Computed values

1. the reaction NiO(EtCp)* → NiO* + (EtCp)* on Ni(111): rev-vdW-DF2 (remark: the saddle has no imaginary mode on a rigid slab; close to its periodic image, so may depend on the cell's size; DFT didn't follow the whole path) Ni-C distance in the transition state (breaking bond) 3.07 Å, net Bader charge on the adsorbate in the transition state -0.90 e, zero-point correction to the forward barrier -0.10 eV
2. reaction Ni(CH2CCH2)* → Ni* + CH2CCH2* on Ni-terminated δ-Ni2Si(100) (axes b < a < c): rev-vdW-DF2 Ni-C distance in the transition state (breaking bond) 2.54 Å, magnitude of the transition state's imaginary frequency (rigid slab) 89 cm-1, net Bader charge on the adsorbate in the transition state -0.43 e, zero-point correction to the forward barrier -0.03 eV
3. the reaction Ni(cyclo[CCHCHCHCH])(CH2CHCH2)* → Ni(CH2CHCH2)* + cyclo[CCHCHCHCH]* on Al/Ni-terminated NiAl(110): rev-vdW-DF2 Ni-C distance in the transition state (breaking bond) 2.43 Å, magnitude of the transition state's imaginary frequency (rigid slab) 107 cm-1, net Bader charge on the adsorbate in the transition state -1.13 e, zero-point correction to the forward barrier -0.05 eV
4. reaction Ni(cyclo[C(CHCH3)CHCHCHCH])(EtCp)* → Ni(EtCp)* + cyclo[C(CHCH3)CHCHCHCH]* on Ni/Si-terminated NiSi(111): rev-vdW-DF2 (remark: the barrier may be far too high, as the path may not begin at the reactant's lowest pose) Ni-C distance in the transition state (breaking bond) 2.87 Å, magnitude of the transition state's imaginary frequency (rigid slab) 62 cm-1, net Bader charge on the adsorbate in the transition state -1.77 e, zero-point correction to the forward barrier -0.02 eV